[RPBE on rescaled r²SCAN geometries] Cu (copper) (No. 225), Zn-Cl complex formed by replacing two Cu atoms with one Zn and one Cl, supercell of 108 sites, relaxed pair distance 5.13 Å, unrelaxed 5.05 Å, 1 shared host neighbour (remark: the same calculation in r2SCAN missed its lab check on indium's pairs in Cu and Ag): binding energy (positive if they attract) = 0.011 eV
[PBEsol on rescaled r²SCAN geometries] Mo (molybdenum) (No. 229), Cl_Mo + O_i defect complex, supercell size: 108 sites (remark: not checked against measurements; the interaction reaches far, so further shells and periodic images may matter): binding energy (of the most stable configuration found, positive if they attract) = 1.924 eV